{"formula": "C2H7K2NO13V2", "sg": "P-1", "xc": "r²SCAN+U+rVV10", "occupation n_3p per K atom": 6.0, "potassium 3p band centre (filled states only, valence band top at zero) [eV]": -12.01, "occupation n_3d per V atom": 2.9, "vanadium 3d band centre (filled states only, valence band top at zero) [eV]": -3.56, "occupation n_2p per C atom": 2.2, "carbon 2p band centre (filled states only, valence band top at zero) [eV]": -6.47}